Calculated properties

Formula	Case	Functional	Remark	Result
In-Ga-O in the amorphous phase (In:Ga at. ratio 1:1)	O atom (bonded to 3 Ga; 3.75 Å from the defect) at interstitial H (charge -1; as a hydroxyl; nearest metals Ga at 2.3 Å, In at 2.6 Å, In at 2.7 Å, Ga at 2.7 Å and Ga at 2.7 Å)	LAK on r²SCAN geometries	such values missed their lab check; a learned potential made the glass; metals trap two of the electrons, and in HSE06 such forms are almost never as stable as charge +1; includes a lasting rearrangement of the glass	¹⁷O quadrupolar coupling constant C_Q 4.92 MHz
amorphous In-Ga-Zn oxide (In:Ga:Zn = 3:2:1)	O atom (bonded to 2 In, 1 Ga and 1 Zn; 2.95 Å from the defect) at an O vacancy holding one H (charge -1; as H on metal; the missing O was bonded to 2 In and 1 Ga; nearest metals Ga at 1.9 Å, In at 2.3 Å, In at 2.3 Å, In at 3.3 Å and In at 3.5 Å)	DFT (r2SCAN)	such values missed their lab check; a learned potential made the glass; it may ionize in a larger cell; metals trap two of the electrons, and in HSE06 such forms are almost never as stable as charge +1	¹⁷O quadrupolar coupling constant C_Q 3.10 MHz; asymmetry parameter η of the electric field gradient tensor 0.45
In-Ga-O in the amorphous phase (In:Ga at. ratio 1:5)	O atom (bonded to 1 In and 2 Ga; 3.40 Å from the defect) at an O vacancy holding two H (charge +2; as one H on metal and a hydroxyl; the missing O was bonded to 1 In and 2 Ga; nearest metals Ga at 1.8 Å, Ga at 1.9 Å, In at 2.3 Å, Ga at 3.1 Å and Ga at 3.3 Å)	HSE06 on r²SCAN geometries	such values missed their lab check; a learned potential made the glass	¹⁷O quadrupolar coupling constant C_Q 3.57 MHz
amorphous phase of In-Ga-Zn-O with 5:1:3 cation stoichiometry	O atom (neighbours Ga at 1.81 Å (which has 3 O), Zn at 1.97 Å (4 O), In at 2.09 Å (6 O); 1.98 Å from the defect) at an O vacancy holding one H (charge -1; as H on metal; the missing O was bonded to 1 In, 1 Ga and 1 Zn; nearest metals Zn at 1.5 Å, In at 2.1 Å, Ga at 2.5 Å, Zn at 3.3 Å and Zn at 3.4 Å)	DFT (r2SCAN)	such values missed their lab check; a learned potential made the glass; it may ionize in a larger cell; metals trap two of the electrons, and in HSE06 such forms are almost never as stable as charge +1	¹⁷O quadrupolar coupling constant C_Q 3.94 MHz; asymmetry parameter η of the electric field gradient tensor 0.46
In-Zn-O in the amorphous phase (In:Zn at. ratio 1:3)	O atom (bonded to 2 In and 1 Zn; 3.91 Å from the defect) at interstitial H (charge -1; as a hydroxyl; nearest metals Zn at 2.5 Å, In at 2.5 Å, Zn at 2.6 Å, In at 2.7 Å and Zn at 2.7 Å)	HSE06 on r²SCAN geometries	such values missed their lab check; a learned potential made the glass; it may ionize in a larger cell; metals trap two of the electrons, and in HSE06 such forms are almost never as stable as charge +1	¹⁷O quadrupolar coupling constant C_Q 5.27 MHz
amorphous phase of In-Ga-Zn-O with 2:1:3 cation stoichiometry	O atom (bonded to 2 In, 1 Ga and 2 Zn; 3.34 Å from the defect) at an O vacancy (charge +2; the missing O was bonded to 2 In and 1 Zn; nearest metals In at 2.3 Å, In at 2.5 Å, Zn at 2.8 Å, Ga at 2.9 Å and Ga at 3.0 Å)	HSE06 on r²SCAN geometries	such values missed their lab check; a learned potential made the glass	¹⁷O quadrupolar coupling constant C_Q 3.58 MHz
amorphous-phase Ga2O3	O atom (bonded to 3 Ga at 1.87 to 1.96 Å), quenched sample no. 5, free of defects	DFT (r2SCAN)	such values missed their lab check; a learned potential made the glass	¹⁷O quadrupolar coupling constant C_Q 5.21 MHz; asymmetry parameter η of the electric field gradient tensor 0.84
amorphous In-Ga-Zn oxide (In:Ga:Zn = 2:2:1)	O atom (bonded to 2 In and 1 Ga; 3.11 Å from the defect) at interstitial H (charge -1; as a hydroxyl; nearest metals In at 2.6 Å, Ga at 2.7 Å, In at 2.8 Å, Ga at 2.8 Å and In at 2.8 Å)	LAK on r²SCAN geometries	such values missed their lab check; a learned potential made the glass; metals trap two of the electrons, and in HSE06 such forms are almost never as stable as charge +1; includes a lasting rearrangement of the glass	¹⁷O quadrupolar coupling constant C_Q 4.23 MHz
In-Ga-O in the amorphous phase (In:Ga at. ratio 1:2)	O atom (bonded to 3 In and 1 Ga; 2.48 Å from the defect) at an O vacancy holding two H (charge 0; as two H on metals; the missing O was bonded to 2 Ga; nearest metals Ga at 1.7 Å, Ga at 1.9 Å, Ga at 2.6 Å, In at 3.4 Å and In at 3.5 Å)	DFT (r2SCAN)	such values missed their lab check; a learned potential made the glass; includes a lasting rearrangement of the glass	¹⁷O quadrupolar coupling constant C_Q 3.66 MHz; asymmetry parameter η of the electric field gradient tensor 0.32
In-Zn-O in the amorphous phase (In:Zn at. ratio 2:1)	O atom (bonded to 3 In and 1 Zn; to 2 In and 2 Zn without the defect; 2.19 Å from the defect) at an O vacancy (charge +2; the missing O was bonded to 2 In and 2 Zn; nearest metals Zn at 2.0 Å, In at 2.2 Å, Zn at 2.3 Å, In at 2.4 Å and In at 3.6 Å)	DFT (r2SCAN)	such values missed their lab check; a learned potential made the glass; includes a lasting rearrangement of the glass	¹⁷O quadrupolar coupling constant C_Q -3.17 MHz; asymmetry parameter η of the electric field gradient tensor 0.88
amorphous phase of In-Ga-Zn-O with 2:3:1 cation stoichiometry	O atom (bonded to 3 Ga; 3.17 Å from the defect) at interstitial H (charge +1; as a hydroxyl; nearest metals Ga at 2.6 Å, Ga at 2.6 Å, In at 2.7 Å, Zn at 2.8 Å and Ga at 2.8 Å)	LAK on r²SCAN geometries	such values missed their lab check; a learned potential made the glass; includes a lasting rearrangement of the glass	¹⁷O quadrupolar coupling constant C_Q 5.13 MHz
In-Zn-O in the amorphous phase (In:Zn at. ratio 1:5)	O atom (bonded to 2 In and 2 Zn at 1.93 to 2.24 Å), quenched sample no. 4, free of defects	DFT (r2SCAN)	such values missed their lab check; a learned potential made the glass; the sign means little, as η is near 1	¹⁷O quadrupolar coupling constant C_Q -3.13 MHz; asymmetry parameter η of the electric field gradient tensor 0.98